When a nanosheet of WTaS2Te2 is calculated with DFT-PBEsol, the average DOS within approximately ±0.2 eV of the Fermi level is 0.717 states/eV per atom.